{"formula": "Ta3V", "sg": "Fm-3m", "xc": "GGA-PBE", "remark": "doubtful: it includes the strain energy of another functional's geometry", "mixing energy relative to V and Ta in the Im-3m structure [meV atom⁻¹]": 44.77}